Ag₄P₂S₇ (#15), As_{S}, 4e (0, -0.0, 0.25) / r2SCAN with HSE06 band edges / photoluminescence linewidth at room temperature for recombination of a conduction-band electron with the defect in charge state 0 0.29 eV
zircon-type hafnium(IV) silicate, Y_{Hf}-P_{Si} / HSE06 / metastable acceptor level (-1/0) above Ev 6.91 eV / metastable acceptor level (-1/0) below Ec 0.33 eV / metastable double acceptor level (-2/-1) above Ev 5.03 eV / metastable double acceptor level (-2/-1) below Ec 2.21 eV